DFT results

Experimentally, Gd2O3 (Ia-3) has a band gap of 5.3 eV (approximate). Calculations on A-type gadolinia with DFT (LDA) yield a calculated energy gap of 2.78 eV.